DFT results

CN3Zr4 (R-3m)
functional: r2SCAN
plasma frequency: 6.79 eV
rms band velocity at the Fermi level: 8.68 ×10⁵ m/s
bulk resistivity × electron mean free path: 9.75 ×10⁻¹⁶ Ω m²
lowest Drude plasma frequency: 5.97 eV
largest principal plasma frequency: 7.17 eV
product of resistivity and electron mean free path along the most favourable axis: 8.90 ×10⁻¹⁶ Ω m²

NiPd4Sn3Sr2 (P-4m2)
functional: r2SCAN
plasma frequency: 3.56 eV
rms band velocity at the Fermi level: 4.53 ×10⁵ m/s
bulk resistivity × electron mean free path: 19.0 ×10⁻¹⁶ Ω m²
lowest Drude plasma frequency: 2.03 eV
largest principal plasma frequency: 4.12 eV
product of resistivity and electron mean free path along the most favourable axis: 14.5 ×10⁻¹⁶ Ω m²

GePdYb (Imm2)
functional: r2SCAN
plasma frequency: 2.13 eV
rms band velocity at the Fermi level: 1.60 ×10⁵ m/s
bulk resistivity × electron mean free path: 20.8 ×10⁻¹⁶ Ω m²
lowest Drude plasma frequency: 1.56 eV
largest principal plasma frequency: 2.85 eV
product of resistivity and electron mean free path along the most favourable axis: 11.4 ×10⁻¹⁶ Ω m²

Pt12WZn3 (P4/mmm)
functional: r2SCAN
plasma frequency: 3.62 eV
rms band velocity at the Fermi level: 3.01 ×10⁵ m/s
bulk resistivity × electron mean free path: 12.6 ×10⁻¹⁶ Ω m²
lowest Drude plasma frequency: 2.51 eV
largest principal plasma frequency: 4.06 eV
product of resistivity and electron mean free path along the most favourable axis: 10.1 ×10⁻¹⁶ Ω m²

Ba4BrGaI2 (P2/m)
functional: r²SCAN+rVV10
plasma frequency: 1.76 eV
rms band velocity at the Fermi level: 3.59 ×10⁵ m/s
bulk resistivity × electron mean free path: 61.5 ×10⁻¹⁶ Ω m²
lowest Drude plasma frequency: 1.66 eV
largest principal plasma frequency: 1.90 eV
product of resistivity and electron mean free path along the most favourable axis: 55.0 ×10⁻¹⁶ Ω m²

As4Ba5Sr (Immm)
functional: r²SCAN+rVV10
plasma frequency: 0.26 eV
rms band velocity at the Fermi level: 2.44 ×10⁵ m/s
lowest Drude plasma frequency: 0.18 eV
largest principal plasma frequency: 0.34 eV

laitakarite (Bi4SSe2)
functional: r²SCAN+rVV10
plasma frequency: 1.12 eV
rms band velocity at the Fermi level: 4.18 ×10⁵ m/s
bulk resistivity × electron mean free path: 188 ×10⁻¹⁶ Ω m²
lowest Drude plasma frequency: 0.76 eV
largest principal plasma frequency: 1.26 eV
product of resistivity and electron mean free path along the most favourable axis: 146 ×10⁻¹⁶ Ω m²

Ba3Cr2NbO9 (P-3m1)
functional: r²SCAN+U
plasma frequency: 0.61 eV
rms band velocity at the Fermi level: 1.54 ×10⁵ m/s
bulk resistivity × electron mean free path: 221 ×10⁻¹⁶ Ω m²
lowest Drude plasma frequency: 0.24 eV
largest principal plasma frequency: 0.73 eV
product of resistivity and electron mean free path along the most favourable axis: 158 ×10⁻¹⁶ Ω m²

FeGa2NiPt2Ti2 (P-4m2)
functional: r2SCAN
plasma frequency: 3.10 eV
rms band velocity at the Fermi level: 3.26 ×10⁵ m/s
bulk resistivity × electron mean free path: 17.7 ×10⁻¹⁶ Ω m²
lowest Drude plasma frequency: 3.08 eV
largest principal plasma frequency: 3.12 eV
product of resistivity and electron mean free path along the most favourable axis: 17.2 ×10⁻¹⁶ Ω m²

Ag3Sc2Se6Sn (C2/m)
functional: r2SCAN
plasma frequency: 1.82 eV
rms band velocity at the Fermi level: 3.85 ×10⁵ m/s
bulk resistivity × electron mean free path: 61.7 ×10⁻¹⁶ Ω m²
lowest Drude plasma frequency: 1.13 eV
largest principal plasma frequency: 2.10 eV
product of resistivity and electron mean free path along the most favourable axis: 45.7 ×10⁻¹⁶ Ω m²

CuPt5Zn6 (P2/m)
functional: r2SCAN
plasma frequency: 6.57 eV
rms band velocity at the Fermi level: 10.8 ×10⁵ m/s
bulk resistivity × electron mean free path: 12.8 ×10⁻¹⁶ Ω m²
lowest Drude plasma frequency: 5.72 eV
largest principal plasma frequency: 7.93 eV
product of resistivity and electron mean free path along the most favourable axis: 9.00 ×10⁻¹⁶ Ω m²

Ir2LaSn2 (I4/mmm)
functional: r2SCAN
plasma frequency: 4.87 eV
rms band velocity at the Fermi level: 5.41 ×10⁵ m/s
bulk resistivity × electron mean free path: 12.0 ×10⁻¹⁶ Ω m²
lowest Drude plasma frequency: 4.16 eV
largest principal plasma frequency: 5.18 eV
product of resistivity and electron mean free path along the most favourable axis: 10.5 ×10⁻¹⁶ Ω m²

CCo2Mn8 (Pmmm)
functional: r2SCAN
plasma frequency: 2.10 eV
rms band velocity at the Fermi level: 1.84 ×10⁵ m/s
bulk resistivity × electron mean free path: 23.5 ×10⁻¹⁶ Ω m²
lowest Drude plasma frequency: 1.00 eV
largest principal plasma frequency: 2.51 eV
product of resistivity and electron mean free path along the most favourable axis: 17.1 ×10⁻¹⁶ Ω m²

Al6Sc5Y (Immm)
functional: r2SCAN
plasma frequency: 3.13 eV
rms band velocity at the Fermi level: 4.59 ×10⁵ m/s
bulk resistivity × electron mean free path: 25.1 ×10⁻¹⁶ Ω m²
lowest Drude plasma frequency: 3.08 eV
largest principal plasma frequency: 3.18 eV
product of resistivity and electron mean free path along the most favourable axis: 24.8 ×10⁻¹⁶ Ω m²

Ba5Mg (Cmmm)
functional: r2SCAN
plasma frequency: 1.56 eV
rms band velocity at the Fermi level: 2.48 ×10⁵ m/s
bulk resistivity × electron mean free path: 54.3 ×10⁻¹⁶ Ω m²
lowest Drude plasma frequency: 1.17 eV
largest principal plasma frequency: 1.94 eV
product of resistivity and electron mean free path along the most favourable axis: 40.0 ×10⁻¹⁶ Ω m²

MnNiPd14 (P4/mmm)
functional: r2SCAN
plasma frequency: 4.97 eV
rms band velocity at the Fermi level: 3.71 ×10⁵ m/s
bulk resistivity × electron mean free path: 9.59 ×10⁻¹⁶ Ω m²
lowest Drude plasma frequency: 4.60 eV
largest principal plasma frequency: 5.15 eV
product of resistivity and electron mean free path along the most favourable axis: 8.97 ×10⁻¹⁶ Ω m²

AlPd5Pt6 (Immm)
functional: r2SCAN
plasma frequency: 4.50 eV
rms band velocity at the Fermi level: 3.07 ×10⁵ m/s
bulk resistivity × electron mean free path: 9.03 ×10⁻¹⁶ Ω m²
lowest Drude plasma frequency: 4.16 eV
largest principal plasma frequency: 4.89 eV
product of resistivity and electron mean free path along the most favourable axis: 7.87 ×10⁻¹⁶ Ω m²

AuPdPtZn (P4mm)
functional: r2SCAN
plasma frequency: 6.91 eV
rms band velocity at the Fermi level: 9.52 ×10⁵ m/s
bulk resistivity × electron mean free path: 10.2 ×10⁻¹⁶ Ω m²
lowest Drude plasma frequency: 6.82 eV
largest principal plasma frequency: 6.96 eV
product of resistivity and electron mean free path along the most favourable axis: 9.90 ×10⁻¹⁶ Ω m²

Br5Na2Sn (Cmcm)
functional: r²SCAN+rVV10
plasma frequency: 1.52 eV
rms band velocity at the Fermi level: 3.45 ×10⁵ m/s
bulk resistivity × electron mean free path: 79.8 ×10⁻¹⁶ Ω m²
lowest Drude plasma frequency: 0.34 eV
largest principal plasma frequency: 2.36 eV
product of resistivity and electron mean free path along the most favourable axis: 34.6 ×10⁻¹⁶ Ω m²

MgCo3In2 (P4/mmm)
functional: r2SCAN
plasma frequency: 3.22 eV
rms band velocity at the Fermi level: 3.86 ×10⁵ m/s
bulk resistivity × electron mean free path: 20.1 ×10⁻¹⁶ Ω m²
lowest Drude plasma frequency: 2.69 eV
largest principal plasma frequency: 3.45 eV
product of resistivity and electron mean free path along the most favourable axis: 17.4 ×10⁻¹⁶ Ω m²

Al4InLa2Zn3 (P-4m2)
functional: r2SCAN
plasma frequency: 3.80 eV
rms band velocity at the Fermi level: 7.06 ×10⁵ m/s
bulk resistivity × electron mean free path: 26.0 ×10⁻¹⁶ Ω m²
lowest Drude plasma frequency: 2.89 eV
largest principal plasma frequency: 4.19 eV
product of resistivity and electron mean free path along the most favourable axis: 22.9 ×10⁻¹⁶ Ω m²

Ag9Ca3In2 (Immm)
functional: r2SCAN
plasma frequency: 4.40 eV
rms band velocity at the Fermi level: 6.43 ×10⁵ m/s
bulk resistivity × electron mean free path: 18.1 ×10⁻¹⁶ Ω m²
lowest Drude plasma frequency: 3.68 eV
largest principal plasma frequency: 5.22 eV
product of resistivity and electron mean free path along the most favourable axis: 13.5 ×10⁻¹⁶ Ω m²

FeCr2IrO8 (Cmmm)
functional: r²SCAN+U
plasma frequency: 2.31 eV
rms band velocity at the Fermi level: 2.18 ×10⁵ m/s
bulk resistivity × electron mean free path: 22.0 ×10⁻¹⁶ Ω m²
lowest Drude plasma frequency: 2.02 eV
largest principal plasma frequency: 2.79 eV
product of resistivity and electron mean free path along the most favourable axis: 15.8 ×10⁻¹⁶ Ω m²

In3Sr3Zn (C2/m)
functional: r2SCAN
plasma frequency: 2.74 eV
rms band velocity at the Fermi level: 3.52 ×10⁵ m/s
bulk resistivity × electron mean free path: 25.8 ×10⁻¹⁶ Ω m²
lowest Drude plasma frequency: 1.75 eV
largest principal plasma frequency: 3.93 eV
product of resistivity and electron mean free path along the most favourable axis: 13.4 ×10⁻¹⁶ Ω m²